Computed values

## AgInCr4Se8 (F-43m)
classical Monte Carlo in a field (on HSE06's couplings and r2SCAN's moments) results
peak magnitude of ΔSM per unit volume for μ₀ΔH = 5 T: 17 mJ/(cm³ K)
maximum magnetocaloric entropy change per unit mass at 5 T: 3.1 J/(kg K)